1. Ga0.75In0.25As/AlP0.625As0.375 interface, coherently strained to (110)-oriented GaAs: HSE06 with spin–orbit coupling conduction band offset of the second layer with respect to the first layer 0.098 eV, valence band offset of the first layer with respect to the second layer 0.912 eV, computed band gap of the first layer 0.976 eV, computed band gap of the second layer 1.986 eV
2. ZrRuSi–Si (110) interface: DFT (r2SCAN) interfacial energy per unit area (γ_int) 1.10 J m⁻²
3. amorphous Ca0.6Si0.4O1.4 on Si: DFT (r2SCAN) (remark: a learned potential made the glass; this method failed its lab check) density of the dielectric 2.735 g/cm³, optical dielectric constant of the insulator 2.666
4. BiGaO3/PbGe0.5Hf0.5O3 interface, coherently strained to (001)-oriented PbGe0.5Hf0.5O3: a dielectric-dependent hybrid with spin–orbit coupling (remark: this method failed a lab check: barrier for electrons) conduction band offset of the second layer with respect to the first layer 0.365 eV
5. substitutional Zr on the Ti site at the C49-TiSi2(021)/Si(110) interface, at a coverage of 1.19 × 10¹⁴ atoms cm⁻²: DFT (r2SCAN) (remark: an idealized interface; this method failed its lab check) ΔΦBn (doped − undoped) -0.02 eV
6. GaN/a-La0.9Al0.1O1.5 interface: r2SCAN with hybrid band edges (remark: a learned potential made the glass; this method failed a lab check: barrier for electrons) electron injection barrier 1.804 eV
7. hexagonal HfB2 (10-11)/orthorhombic Zn2SnO4 (100) [spinel (110)] interface: r2SCAN+rVV10 with HSE06 band edges (remark: this method failed a lab check: a barrier's change between two metals on one substrate) barrier height ΦBn 0.75 eV, barrier height ΦBp 2.07 eV
8. F in an interstitial site at the interface between PtSi(110) and the Si(111) substrate, at a coverage of 0.65 × 10¹⁴ atoms cm⁻²: DFT (r2SCAN) (remark: another sort of site lies lower; a nearly equal site gives another shift; an idealized interface; this method failed its lab check) energy of segregation from the silicon interior to the interface -1.67 eV, ΔE_seg (PtSi bulk → interface) -2.71 eV, ΔΦBn (doped − undoped) 0.05 eV
9. a-HfO2–largely disordered ScY interface: r2SCAN with HSE06 band edges (remark: a learned potential made the glass; doubtful) barrier height ΦBp 4.564 eV
10. Pnma MoO3(100) on Fm-3m GeTe(100): r2SCAN+rVV10 with HSE06 band edges valence band offset of the film with respect to the substrate -2.93 eV, conduction band offset of the film with respect to the substrate -0.01 eV
11. hexagonal TaSi2 (0001)/orthorhombic Ag5SbS4 (110) stack: r2SCAN+rVV10 (remark: this method failed a lab check: work of separation) separation work 1.78 J m⁻²
12. In0.5Al0.5As0.625P0.375/In0.875Ga0.125As0.3125P0.6875 interface, coherently strained to (110)-oriented InP: HSE06 with spin–orbit coupling conduction band offset of the second layer with respect to the first layer -0.441 eV, valence band offset of the first layer with respect to the second layer -0.086 eV, computed band gap of the first layer 1.596 eV, computed band gap of the second layer 1.068 eV
13. ZrN (100)/ML HfSe2: r2SCAN+rVV10 unrelaxed interfacial cleavage energy 1.478 J m⁻², interfacial separation d_int 2.819 Å, WF of the contact 2.203 eV, change in E_vac after adding the 2D layer 2.540 eV
14. Zn0.6875Cd0.3125S0.4375Se0.5625/Mg0.8125Cd0.1875S interface, coherently strained to (001)-oriented GaAs: HSE06 with spin–orbit coupling conduction band offset of the second layer with respect to the first layer 0.487 eV, valence band offset of the first layer with respect to the second layer 1.184 eV, computed band gap of the first layer 2.218 eV, computed band gap of the second layer 3.889 eV
15. Ag (111) on top of rock salt-type TaN (001): r2SCAN+rVV10 equilibrium interface separation deq 2.64 Å
16. P63/m Si3N4(0001) on monolayer GaSe: r2SCAN+rVV10 (remark: this method missed its lab check) static dielectric constant ε⊥ of the film perpendicular to its plane 7.78
17. B1 NdSb (100)/hexagonal LaBr3 (11-20) stack: r2SCAN+rVV10 d_min (film–substrate) 2.86 Å, dipole-induced potential shift at the interface -0.43 eV
18. NiAs on 4H-SiC(000-1): DFT (r2SCAN) interfacial energy per unit area (γ_int) 1.28 J m⁻²
19. a-Al2O3–crystalline WN interface, with 4.5 O/nm² at the interface: DFT (r2SCAN) (remark: a learned potential made the glass) work function of the metal surface exposed by separating the interface 5.742 eV
20. P-6m2 InSe(0001) on R-3m RbTmS2(0001): r2SCAN+rVV10 with HSE06 band edges (remark: 4f levels left out) valence band offset of the film with respect to the substrate -1.23 eV, conduction band offset of the film with respect to the substrate -3.31 eV
21. TaNi2–CdS (10-10) interface: r2SCAN with HSE06 band edges (remark: this method failed its lab check) barrier height ΦBn 0.32 eV, barrier height ΦBp 1.84 eV
22. VPd3–3C-SiC (110) interface: r2SCAN with HSE06 band edges (remark: this method failed its lab check) barrier height ΦBn 0.67 eV, barrier height ΦBp 1.55 eV
23. Cr3Ga–AlP (001) interface: r2SCAN with HSE06 band edges (remark: this method failed its lab check) barrier height ΦBn 0.74 eV, barrier height ΦBp 1.52 eV
24. Pt3Sn (111) on top of IrO2 (100): r2SCAN+rVV10 (remark: this method failed its lab check) ideal work of separation (W_sep) 2.25 J m⁻², W_adh (upper limit 2 × metal surface energy) 2.25 J m⁻², equilibrium wetting angle θeq 71 °